Y2Al2GeSi(010) surface (Amm2), slab thickness = 4.0 Å by GGA-PBE (remark: doubtful: it includes the strain energy of another functional's geometry) -> surface energy γ 1.24 J/m^2
indium gallium antimonide (InGa2Sb3) (I-4m2), (100) surface plane, slab thickness = 8.8 Å by GGA-PBEsol -> surface energy γ 0.51 J/m^2
Ir-Pt-Al compound IrPtAl2 (P4/mmm), (110) surface plane, slab thickness = 4.1 Å by GGA-PBE -> surface energy γ 1.92 J/m^2
rutile-type RuO2(100) surface, slab thickness = 8.9 Å by SevenNet-0 (machine-learned potential) -> surface energy γ 1.40 J/m^2
L12 Co3Al(111) surface, slab thickness = 4.1 Å by MACE-MPA-0 (machine-learned potential) -> surface energy γ 1.94 J/m^2
niobium manganese nitride (NbMnN) (I41md), (110) surface plane, slab thickness = 7.4 Å by GGA-PBE -> surface energy γ 1.94 J/m^2
δ-TiH2(111) surface, slab thickness = 17.9 Å by SevenNet-l3i5 (machine-learned potential) -> surface energy γ 0.84 J/m^2
cattierite (CoS2), (001) surface plane, slab thickness = 8.1 Å by GGA-PBEsol -> surface energy γ 0.54 J/m^2
Co-Al compound CoAl2 (P-3m1), (11-20) surface plane, slab thickness = 6.9 Å by GGA-PBEsol -> surface energy γ 1.77 J/m^2
aluminum antimonide (AlSb) (Cmcm), (100) surface plane, slab thickness = 10.9 Å by LDA (remark: doubtful: it includes the strain energy of another functional's geometry) -> surface energy γ 0.58 J/m^2
purple plague (Al2Au) (Fm-3m), (111) surface plane, slab thickness = 17.3 Å by EAM (force field) -> surface energy γ 0.71 J/m^2
indium gallium nitride (InGaN2) (Pmc21), (010) surface plane, slab thickness = 11.7 Å by GGA-PBE (remark: doubtful: it includes the strain energy of another functional's geometry) -> surface energy γ 1.42 J/m^2
TiNbRu2 (Fm-3m), (110) surface, 4.4 Å film by GGA-PBE -> surface energy γ 2.07 J/m^2
TiW4 (C2/m), (100) surface, 6.4 Å film by PET-OMat-S (machine-learned potential) -> surface energy γ 3.36 J/m^2
calcium boride (CaB6) (Pm-3m), (110) surface plane, slab thickness = 5.9 Å by PET-OMat-S (machine-learned potential) -> surface energy γ 2.72 J/m^2
Hf5C2N3(110) surface (I4/mmm), slab thickness = 6.8 Å by GGA-PBEsol -> surface energy γ 1.79 J/m^2
ZnGeO3 ilmenite(11-20) surface, slab thickness = 5.0 Å by PET-MAD-S 1.6 (machine-learned potential) -> surface energy γ 1.25 J/m^2
zinc-blende CdSe(110) surface, slab thickness = 6.5 Å by PBE+D3(BJ) (remark: doubtful: it includes the strain energy of another functional's geometry) -> surface energy γ 0.48 J/m^2
hafnium cobalt copper germanide (Hf2CoCuGe2) (R3m), (11-20) surface plane, slab thickness = 8.2 Å by GGA-PBE (remark: doubtful: it includes the strain energy of another functional's geometry) -> surface energy γ 2.04 J/m^2
CuPt-ordered In2PAs(11-20) surface, slab thickness = 4.2 Å by GGA-PBEsol -> surface energy γ 0.51 J/m^2
rock-salt LiCl(001) surface (Fm-3m), slab thickness = 15.4 Å by GGA-PBEsol -> surface energy γ 0.18 J/m^2
Al2GeSiO7(010) surface (Cm), slab thickness = 7.9 Å by rigid-ion Morse (force field) -> surface energy γ 2.41 J/m^2
iron boride (Fe2B) (I4/mcm), (101) surface plane, slab thickness = 4.7 Å by MACE-MPA-0 (machine-learned potential) -> surface energy γ 2.75 J/m^2
NbSiC2(10-10) surface (P63mc), slab thickness = 5.5 Å by PET-MAD-S 1.6 (machine-learned potential) -> surface energy γ 1.76 J/m^2
CsLiTeO4(100) surface (I-4), slab thickness = 12.1 Å by PBE+D3(BJ) (remark: doubtful: it includes the strain energy of another functional's geometry) -> surface energy γ 0.35 J/m^2
iron nickel boride (FeNiB2) (Amm2), (010) surface plane, slab thickness = 7.3 Å by GGA-PBE -> surface energy γ 2.87 J/m^2
Ni2Cu3 (I4/mmm), (110) surface, 5.3 Å film by EAM (force field) -> surface energy γ 2.52 J/m^2
FeCoNi (I4mm), (100) surface, 3.7 Å film by PET-OMat-S (machine-learned potential) -> surface energy γ 2.42 J/m^2
magnesium beryllium oxide (MgBeO2) (P3m1), (11-20) surface plane, slab thickness = 13.5 Å by GGA-PBEsol -> surface energy γ 0.58 J/m^2
Ag (Fm-3m), (111) surface, 18.7 Å film by GGA-PBEsol -> surface energy γ 1.00 J/m^2 [expt.: Ag (Fm-3m): mean surface energy = 1.13 J/m² (solid-vapor)]
GeSiO4 (P-421m), (100) surface, 8.6 Å film by GGA-PBEsol -> surface energy γ 1.16 J/m^2
PbSb2O6-type CaSb2O6(11-20) surface, slab thickness = 10.5 Å by PBE+D4 (remark: doubtful: it includes the strain energy of another functional's geometry) -> surface energy γ 1.46 J/m^2